- Ge(110) with a full H monolayer, one per outermost Ge, plus 4.4 adsorbed O per nm², reaction 1/2 O2(g) → O(surface), surface unit cell of 1.36 nm²: rev-vdW-DF2//r²SCAN+rVV10 (remark: r2SCAN+rVV10 missed its lab check on metals) mean reaction energy (from zero up to this coverage) -2.74 eV, mean reaction energy (from 1.5 per nm² up to this coverage) -2.79 eV
- hexagonal Hf in P6₃/mmc, no. 194, F bound to a monovacancy, fluorine with 3 Hf in its first coordination shell: r2SCAN shortest F-Hf distance 2.11 Å, distance of F from the nearest ideal Hf site (a vacated one) 1.60 Å
- hexagonal Os in P6₃/mmc, no. 194, suspended (0001)-oriented film, 1.08 nm in thickness,, 5 atomic layers thick, top surface covered by an ordered fluorine overlayer at 7.7 atoms nm⁻²: r2SCAN relaxed interlayer spacing (layers 1 and 2 from the top) 2.057 Å, relaxed interlayer spacing (layers 2 and 3 from the top) 2.193 Å, relaxed interlayer spacing (layers 3 and 4 from the top) 2.186 Å
- non-crystalline Ga-Zn oxide of metal composition Ga:Zn = 5:1, Ga atom (bonded to 5 O; to 4 O without the defect; 3.50 Å from the defect) at an O vacancy holding one H (charge -1; as H on metal; the missing O was bonded to 2 Ga and 1 Zn; nearest metals Ga at 1.4 Å, Ga at 1.8 Å, Zn at 2.8 Å, Ga at 3.2 Å and Ga at 3.3 Å): r2SCAN (remark: not checked against measurements; a learned potential made the glass; metals trap two of the electrons; without the cell's charged background, about 0.2 eV higher per unit of positive charge; with the core hole its sign may differ) initial-state Ga 1s binding-energy shift (relative to its element's mean in the defect-free film) -0.18 eV, initial-state Ga 1s binding-energy shift (relative to the same atom without the defect) 0.01 eV
- AlCl3 adsorbed on Al/Sc-terminated Al3Sc(111) precovered with 10.3 Sc per nm², 1.16 nm² cell: rev-vdW-DF2 (remark: this method missed its lab check on clean surfaces; the program warned about an electronic state; an adsorbed state may be short-lived; it may split as it lands) adsorption energy (negative if bound) -4.16 eV, change in adsorption energy from the clean surface (positive if weaker) -2.36 eV
- cubic Y2O3 in Ia-3, Sn on Y's site, on the Y site with 6 O neighbours at a mean 2.28 Å, net spin 1 μB at charge 0 and 0 μB at charge -1: DD-r²SCAN + one-dimensional multiphonon theory with HSE06 coupling (remark: one charge is never the lowest (negative U); from an extrapolated curve; such values missed their lab check badly, and real capture can be far faster) direct multiphonon capture cross-section at 300 K (electron capture at charge 0) 4e-16 cm²
- reaction Ni(Me-amd)2* + O* → Ni(Me-amd)* + CH3NC(CH3)(O)NCH3* on Ni(111), Me-amd: N,N'-dimethylacetamidinate: optB88-vdW//rev-vdW-DF2 (remark: the same calculation in rev-vdW-DF2 missed its lab check; only an estimate, as no saddle converged) activation barrier from the separately adsorbed reactants 2.68 eV
- Nb at the Σ13 (31-40)[0001] symmetric tilt grain boundary in hcp Ru, most stable site, one solute atom per 0.83 nm²: r2SCAN shortest Nb-Ru distance from the solute 2.68 Å, Bader charge of the Nb solute 1.32 e, Voronoi volume of the Nb solute 16.4 Å³
- EtSH adsorbed on hydroxylated α-Al2O3(0001), with 5.1 terminal OH and 5.1 bridging OH per nm², molecular adsorbate, areal density 0.73 nm⁻²: HSE06-D3//r²SCAN+rVV10 (remark: not checked against measurements) adsorption energy (negative if bound) -0.73 eV
- non-crystalline In-Ga oxide of metal composition In:Ga = 1:5, In atom (with a share of the trapped electrons; neighbours O at 2.09, 2.11, 2.25 and 2.33 Å; nearest metal Ga at 2.63 Å; 2.56 Å from the defect) at interstitial H (charge -1; as a hydroxyl; nearest metals Ga at 2.4 Å, In at 2.6 Å, Ga at 2.6 Å, Ga at 2.9 Å and In at 3.2 Å): LAK ΔSCF on r²SCAN geometries (remark: not checked against measurements; a learned potential made the glass; metals trap two of the electrons, and in HSE06 such forms are almost never as stable as charge +1; includes a lasting rearrangement of the glass; without the cell's charged background, about 0.2 eV higher per unit of positive charge) core-level In 3d binding-energy shift (relative to its element's mean in the defect-free film) -0.48 eV
- amorphous In-Ga-Zn oxide (In:Ga:Zn = 3:1:1), O atom (bonded to 3 In and 1 Ga; to 2 In and 1 Ga without the defect; 3.06 Å from the defect) at an O vacancy (charge 0; the missing O was bonded to 2 In, 1 Ga and 1 Zn; nearest metals Ga at 1.4 Å, In at 2.0 Å, In at 2.2 Å, Zn at 2.6 Å and Ga at 3.2 Å): LAK on r²SCAN geometries (remark: such values missed their lab check; a learned potential made the glass; it may ionize in a larger cell) quadrupole coupling C_Q of ¹⁷O 3.04 MHz
- trigonal FOY, Cr_Y: r2SCAN (remark: this charge state isn't settled) Bader charge of the Cr atom (defect charge -3) 0.62 e
- Cu2O in Pn-3m, Ir on Cu's site: r²SCAN with HSE06 band edges (remark: spin-orbit coupling matters here, and is left out; less sure for a partly filled d or f shell) transition level above valence band (+1/0) 0.90 eV, transition level below conduction band (+1/0) 1.14 eV, transition level above valence band (0/-1) 1.65 eV, transition level below conduction band (0/-1) 0.39 eV
- diffusion of the pair of substitutional Sn and a vacancy on Al sites along the (112)[1-10] symmetric tilt grain boundary in θ-CuAl2: PBEsol (remark: not checked against measurements) segregation energy from the same defect in bulk CuAl2 (negative if bound) -1.17 eV
- non-crystalline Ga-Zn oxide of metal composition Ga:Zn = 1:5, Zn atom (neighbours O at 1.90, 1.91 and 1.98 Å; nearest metal Zn at 3.03 Å; 3.19 Å from the defect) at interstitial H (charge +1; as a hydroxyl; nearest metals Zn at 2.5 Å, Zn at 2.6 Å, Zn at 2.6 Å, Zn at 2.7 Å and Zn at 2.7 Å): r2SCAN (remark: not checked against measurements; a learned potential made the glass; includes a lasting rearrangement of the glass; without the cell's charged background, about 0.2 eV higher per unit of positive charge; with the core hole its sign may differ) initial-state Zn 1s binding-energy shift (relative to its element's mean in the defect-free film) 0.90 eV, initial-state Zn 1s binding-energy shift (relative to the same atom without the defect) 0.73 eV
- OH-terminated m-HfO₂(001) (7.6 bridging OH nm⁻²), O atom (bonded to H and O; accepting an H bond from O, donating an H bond to O) of intact adsorbed H2O2, surface concentration Γ = 0.95 nm⁻²: r²SCAN ΔSCF on r²SCAN+rVV10 geometries (remark: its lab check passed, but had no case like this) initial-state part of the O 1s shift (relative to the substrate's own line) 2.31 eV
- Al₂O₃-on-Al₀.₂₅Ga₀.₇₅N heterostructure with (0001) substrate orientation, Al atom (bonded to 1 H at 1.78 Å, 3 O at 1.83 to 2.17 Å and 1 N at 1.91 Å; 1.9 Å from the defect's centre; 1.1 Å into the amorphous Al2O3 from the interface at the N face (000-1) of Al0.25Ga0.75N) at an O vacancy (charge 0; 1.7 Å into the amorphous Al2O3 from the interface at the N face (000-1) of Al0.25Ga0.75N) in a stack: r²SCAN ΔSCF on HSE06 geometries (remark: atoms' shifts narrowly missed their lab check; one small model of the interface; the glass has partly ordered; atoms move off their sites; a bond of the stack has broken; the frozen core made Al's shifts 12% off in test molecules; includes this model's interface dipole) core-level Al 2p binding-energy shift (relative to the mean line inside the Al0.25Ga0.75N without the defect) 1.67 eV
- Au in Fm-3m, Cl trapped at a vacancy: r2SCAN (remark: not checked against measurements; the small cell strains the interstitial, raising its energy) log10 of the vacancies per host atom needed to trap half of the Cl (100 °C) -33.5, log10 of the vacancies per host atom needed to trap half of the Cl (400 °C) -18.8, log10 of the vacancies per host atom needed to trap half of the Cl (800 °C) -11.9
- lateral F transport along the coincidence interface of the (111) face of Ir with the Si-terminated (111) face of 3C-SiC, domain-matched at 4:3 surface unit cells, 30° twist, SiC carrying strains of 1.9% and 1.9%: RPBE (remark: the same calculation in r2SCAN missed its lab check; an idealized interface) activation energy including any defect formation (along [-101]) 2.22 eV, activation energy including any defect formation (along [1-21]) 2.22 eV, activation energy in the easiest direction minus the bulk's -0.59 eV, activation energy in the easiest direction minus the bulk's, plus the segregation energy -3.07 eV
- amorphous phase of In-Ga-Zn-O with 3:2:1 cation stoichiometry, O atom (neighbours Ga at 1.85 Å (which has 4 O), Zn at 1.86 Å (4 O), In at 2.06 Å (5 O); 2.32 Å from the defect) at an O vacancy (charge +2; the missing O was bonded to 1 In, 2 Ga and 1 Zn; nearest metals In at 2.3 Å, Zn at 2.4 Å, Ga at 2.6 Å, Ga at 2.7 Å and Ga at 3.1 Å): LAK ΔSCF on r²SCAN geometries (remark: not checked against measurements; a learned potential made the glass; without the cell's charged background, about 0.2 eV higher per unit of positive charge) core-level O 1s binding-energy shift (relative to its element's mean in the defect-free film) 0.76 eV
- the gas-phase dissociative ionization e⁻ + CrO2(NEtMe)2 → CrO2(NEtMe)⁺ (rearranged) + NEtMe + 2 e⁻: B2GP-PLYP-D3(BJ)//ωB97X-D3(BJ) (remark: not checked against measurements; the double hybrid and the other functionals disagree; a ground state's spin is unsure) thermochemical threshold energy at 0 K 14.04 eV
- zinc-blende GaAs in F-43m, vanadium (V, which isn't a vacancy) on Ga's site, charge 0, spin 1, about Td symmetry: HSE06 net spin on all the As atoms -0.24 electrons, net spin on all the Ga atoms 0.05 electrons, net spin on all the V atoms 2.20 electrons
- Si(111) surface with each topmost Si atom bonded to one H atom, etch step (*Si)3SiBr + HCl(g) → (*Si)2SiBrCl + *SiH (HCl breaking the Si-Si back bond), 1.15 nm² supercell: transition-state theory on r²SCAN+rVV10 (remark: this method missed its lab check on barriers; a higher saddle may lie on the way; a lower path may exist; other bonds change too) log10 of the rate of crossing the barrier in s⁻¹ (from the gas at 1 Torr, per free site, 25 °C) -29.6, log10 of the rate of crossing the barrier in s⁻¹ (from the gas at 1 Torr, per free site, 250 °C) -15.7, log10 of the rate of crossing the barrier in s⁻¹ (from the gas at 1 Torr, per free site, 600 °C) -8.2, log10 of the rate constant of crossing the barrier in s⁻¹ (from the adsorbed state, 25 °C) -23.3, log10 of the rate constant of crossing the barrier in s⁻¹ (from the adsorbed state, 250 °C) -8.4
- gaseous CoCl2(thf), name: dichloro(tetrahydrofuran)cobalt: ωB97M-V//ωB97X-D3(BJ) change in the cation's energy on relaxing from the neutral's geometry -0.50 eV, change in the anion's energy on relaxing from the neutral's geometry (the anion is in loosely held pieces) -0.56 eV
- clean Co(0001) surface, O atom (bonded to H and O, and to Co of the surface) of intact adsorbed H2O2, surface concentration Γ = 1.19 nm⁻²: RPBE ΔSCF on r²SCAN+rVV10 geometries (remark: at best metastable, as a reacted form is lower) core-level O 1s binding energy (from the Fermi level, calibrated to one measured line) 532.79 eV
- non-polar orthorhombic (Pbcn) HfO2 with Tb on 6.25% of the cation sites and compensating vacancies on 1.56% of the O sites, stress-free, one quasi-random Hf30Tb2O63 cell: r²SCAN+rVV10 (remark: not checked against measurements) shortest edge of the pseudocubic cell 4.968 Å, middle edge of the pseudocubic cell 5.196 Å, longest edge of the pseudocubic cell 5.632 Å
- non-crystalline Ga-Zn oxide of metal composition Ga:Zn = 1:1, O atom (bonded to 2 Ga and 1 Zn; to 2 Ga and 2 Zn without the defect; 1.90 Å from the defect) at interstitial H (charge +1; as a hydroxyl; nearest metals Zn at 2.5 Å, Ga at 2.5 Å, Zn at 2.5 Å, Zn at 2.6 Å and Ga at 2.8 Å): LAK on r²SCAN geometries (remark: such values missed their lab check; a learned potential made the glass; includes a lasting rearrangement of the glass) quadrupole coupling C_Q of ¹⁷O 4.92 MHz
- AlN(10-10) with coadsorbed NH₂ and H, one on each first-layer Al and N atom, respectively, C atom (in C5H5Mg; bonded to H, 2 C and Mg; one of 3 alike) of the adsorbed product of the step N-H* + MgCp2 → N-Mg(C5H5)* + CpH, surface concentration Γ = 1.08 nm⁻²: PBEsol ΔSCF on r²SCAN+rVV10 geometries (remark: not checked against measurements; the product may have lower forms) core-level C 1s binding-energy shift (relative to C bonded to H, 2 C and Mg in gaseous MgCp2) -1.53 eV
- freestanding (010)-oriented Hf₀.₅Zr₀.₅O₂ thin film 6 cation layers thick, cut from the ferroelectric orthorhombic Pca2_1 phase, [001] polar axis, layer-by-layer Hf/Zr ordering, peroxide-type O adsorption on both faces (2 added O per face per 27 Å²): r²SCAN+rVV10 (remark: not checked against measurements) mean bond length in cation layer 1 (counted from the face with the higher vacuum level) 2.111 Å, mean bond length in cation layer 2 (counted from the face with the higher vacuum level) 2.139 Å, mean bond length in cation layer 3 (counted from the face with the higher vacuum level) 2.139 Å, mean bond length in cation layer 4 (counted from the face with the higher vacuum level) 2.134 Å, mean bond length in cation layer 5 (counted from the face with the higher vacuum level) 2.126 Å, mean bond length in cation layer 6 (counted from the face with the higher vacuum level) 2.233 Å
- beta-Ga₂O₃ in C2/m, no. 12, Be_Ga-Hf_Ga pair, charge +1, spin 1/2, on the Ga site with 4 O at a mean 1.84 Å and the Ga site with 6 O at a mean 2.00 Å, about C1 symmetry, nucleus: Hf with 6 O at 2.02 to 2.13 Å, part of the defect, 4.68 Å from the atom with the most spin: HSE06 net spin on the atom (in its Voronoi cell) 0.000 electrons
- Al(CH3)2Cl adsorbed on Al-terminated RuAl(100) precovered with 1.9 chd per nm², 1.61 nm² cell, chd: 1,3-cyclohexadiene: rev-vdW-DF2 shortest bond from adsorbate Al to surface Al 2.60 Å, shortest bond from adsorbate Al to surface Ru 2.60 Å, shortest bond from adsorbate C to surface Al 2.27 Å, shortest bond from adsorbate Cl to surface Al 2.40 Å, longest Al-C bond length within the adsorbate 2.10 Å, Al-Cl bond length within the adsorbate 2.34 Å
- excess In atom in non-crystalline Y₂O₃, average of the lowest-energy sites of the cells: r2SCAN (remark: not checked against measurements; a learned potential made the glass) transition level above valence band (+3/+1) 2.14 eV, transition level above valence band (+1/0) 3.58 eV